Calculated properties

DFT-HSE06 gives Ag$_{2}$NiGaF$_{8}$(010) in Cmmm (3.7 Å thick layer) an ionization energy of 8.05 eV. DFT-r2SCAN gives ordered Hg$_{0.6}$Zn$_{0.4}$Te(100) in Imm2 (8.9 Å thick layer) an ionization energy of 5.25 eV. DFT-r2SCAN predicts that the (010) surface of Y4N2S2Se in C2/m (3.8 Å film) has an ionization energy of 5.66 eV. rVV10 gives a sheet of SbTeBr in P3m1 (2 layers) (remark: doubtful) an ionization energy of 6.49 eV.